Computed values

| Formula | Functional | ΔE vs. initial structure [eV] |
|---|---|---|
| Si: silicon with 2 P added and 3 Si removed, in charge state +1, structure 413ea1 | PBEsol | -0.41 |